Calculated properties

At the DFT (PBEsol) level, ZrSiO₄ (zirconium orthosilicate) [I4₁/amd] (+1.5% (001) biaxial strain) shows an out-of-plane strain normal to (001) of -0.896 %.